gaseous SbClBr2, name: dibromochloroantimony by binary-encounter-Bethe (BEB) theory on G0W0 levels//ωB97X-D3(BJ) (remark: this method missed its lab check) => maximum total electron ionization cross section σ_max 16.5 Å²
gaseous OsMe2, name: dimethylosmium by binary-encounter-Bethe (BEB) theory on G0W0 levels//ωB97X-D3(BJ) (remark: not checked against measurements) => maximum total electron ionization cross section σ_max 14.8 Å², electron energy E_max at peak ionization cross section 65 eV